Computed values

formula; symmetry; system; method; remark; density of electronic states g(E) within roughly 0.4 eV on either side of the Fermi level [states/eV per atom]
ZrVCu2Ge4; P4mm; In substituting for Ge (next to 4 Cu and 4 V), 1 in 16; r2SCAN+SOC; -; 0.333
Ti3Ag3S8; R-3m; tin-for-titanium substitution, 1 out of 6; HSE06; -; 0.182
Hf3S2SeTe3; Cm; neutral vacant hafnium site (next to 3 S, 2 Se and 1 Te), supercell of 27 atoms; optB88-vdW; doubtful: the cell, or its vacuum, may be too small for this result; 0.066
Sr2IrAuC; P4/mmm; barium-for-strontium substitution, 1 out of 12; MS0; -; 0.346
V13Pd3; Amm2; neutral V vacancy (site 1 of 7), 32-atom cell; HSE06; -; 0.790
CoGa4Al; I4/mcm; neutral antisite aluminum on the cobalt sublattice, supercell of 24 atoms; r2SCAN; -; 0.266
Ta4Nb2VC7; R3m; silicon-for-carbon substitution (site 6 of 7), with 14.3% silicon; r2SCAN+SOC; -; 0.440
Y2SiGe2; C2/m; -; mBEEF; -; 0.316